| Formula | Space group | Case | Method | Surface energy γ [J/m2] |
|---|---|---|---|---|
| Mg4HgS5 | I4/m | (130) surface | DFT (r2SCAN) | 0.41 |
| Al3Sb3Ti10(0001) surface | #189 | - | DFT (r2SCAN) | 1.59 |
| CoSeS | P213 | (100) surface | DFT (r2SCAN) | 0.48 |
| SiClF3 | Cmc21 | (350) surface | r2SCAN+rVV10 | 0.10 |
| Pb2Rb2S3(211) surface | #199 | - | r2SCAN+rVV10 | 0.35 |
| MgBeSe2 | I-42d | (102) surface | DFT (r2SCAN) | 0.50 |
| Sr3TlN | P63/mmc | (11-20) surface | r2SCAN+rVV10 | 0.65 |
| MgHgCd2Se4 | I-42m | (102) surface | r2SCAN+rVV10 | 0.47 |
| Al2Cu2SSe3(110) surface | #5 | - | r2SCAN+rVV10 | 0.63 |
| Ca2Ge3Zn(10-13) surface | #194 | - | DFT (r2SCAN) | 0.89 |
| Na2MnTiS4 | P2/m | (111) surface | DFT (r2SCAN) | 0.31 |
| As2MgNd2O2Zn(112) surface | #115 | - | r2SCAN+rVV10 | 1.32 |
| Y6BiSe4 | Cmcm | (013) surface | DFT (r2SCAN) | 0.77 |
| CoGaGe(010) surface | #62 | NM calculation | DFT (r2SCAN) | 1.15 |
| DyNaO6Ti2(130) surface | #44 | - | r2SCAN+U | 1.08 |
| CoFe6(02-27) surface | #166 | - | DFT (r2SCAN) | 2.57 |